First-principles data

InMo4O6 (P4/mbm), (210) face
functional: r²SCAN
surface energy γ: 0.98 J m⁻²

inverse perovskite Nd3PbN, (211) face
functional: r²SCAN
surface energy γ: 1.02 J m⁻²

GeIrS (P21/c), (010) surface
functional: r²SCAN
surface energy γ: 1.46 J m⁻²

KV3O7 (C2/m), (20-1) face
functional: r²SCAN
surface energy γ: 0.65 J m⁻²

Ti2Pt (Fd-3m), (331) face
functional: r²SCAN
surface energy γ: 2.19 J m⁻²

Co3N (P6322), (11-21) surface
functional: r²SCAN
surface energy γ: 1.70 J m⁻²

Li5AlO4 (Pmmn), (010) surface
functional: r²SCAN
surface energy γ: 1.11 J m⁻²

BaFeF4 (Cmc21), (010) face
functional: r²SCAN
surface energy γ: 0.37 J m⁻²

Ba2W3O10 (C2/m), (10-1) surface
functional: r²SCAN
surface energy γ: 0.80 J m⁻²

SrTi2O5 (Pnma), (001) face
functional: r²SCAN
surface energy γ: 0.92 J m⁻²

BaLaMgRuO6 (R3), (11-23) face
functional: r²SCAN
remark: may be polar
surface energy γ: 1.34 J m⁻²

ScNiGa2 (Cmcm), (010) face, spin polarisation off
functional: r²SCAN
surface energy γ: 1.46 J m⁻²

Sr6ZrO8 (Fm-3m), (111) face
functional: r²SCAN
surface energy γ: 1.23 J m⁻²

ThAgSn2 (P4/mmm), (100) face
functional: r²SCAN
surface energy γ: 0.89 J m⁻²

SrAu3In3 (Pmmn), (121) face
functional: r²SCAN
surface energy γ: 0.68 J m⁻²

Mg2TeSe (R3m), (01-15) surface
functional: r2SCAN+rVV10
remark: may be polar
surface energy γ: 0.67 J m⁻²

TiW7 (P4/mmm), (111) surface
functional: r²SCAN
surface energy γ: 3.81 J m⁻²

Sc2Ni3P4 (P-4m2), (104) face, spin polarisation off
functional: r²SCAN
surface energy γ: 1.29 J m⁻²

CaVO2 (R-3m), (10-14) face
functional: r2SCAN+U
surface energy γ: 1.02 J m⁻²

SrPd5 (P6/mmm), (21-31) surface
functional: r2SCAN+rVV10
surface energy γ: 1.68 J m⁻²

t-zirconia, (101) face
functional: r²SCAN
surface energy γ: 1.24 J m⁻²
expt.: ZrO2 (tetragonal, P42/nmc): mean surface energy = 0.9 J/m² (powder, nanostructure, surface enthalpy, nanocrystalline, area from XRD crystallite size, oxide melt solution calorimetry)

NaYO2 (C2/c), (001) surface
functional: r²SCAN
surface energy γ: 0.83 J m⁻²

PdCd6 (Cmcm), (111) face
functional: r²SCAN
surface energy γ: 0.73 J m⁻²

Sr2Pd3Bi5 (Cmc21), (010) face
functional: r2SCAN+rVV10
surface energy γ: 0.68 J m⁻²

Hf2ZrIrN (Cmcm), (011) face
functional: r²SCAN
surface energy γ: 2.17 J m⁻²

BaSn3O4 (P-62c), (10-10) surface
functional: r²SCAN
surface energy γ: 0.39 J m⁻²

LaInO (P4/nmm), (113) face
functional: r²SCAN
surface energy γ: 0.64 J m⁻²

V3TcB4 (Pmm2), (111) face
functional: r²SCAN
surface energy γ: 2.97 J m⁻²

Hg2BeTe3 (Cc), (33-1) face
functional: r²SCAN
surface energy γ: 0.21 J m⁻²

zinc-blende GaAs (F-43m), (331) surface
functional: r2SCAN+rVV10
remark: may be polar
surface energy γ: 1.13 J m⁻²
expt.: GaAs (zinc-blende, F-43m): surface energy = 0.86 J/m² ((110) face)

Gd2Cu2As3O (P21/m), (001) surface
functional: r²SCAN
surface energy γ: 1.23 J m⁻²

olivine-type Mg2SnS4, (100) face
functional: r²SCAN
surface energy γ: 0.45 J m⁻²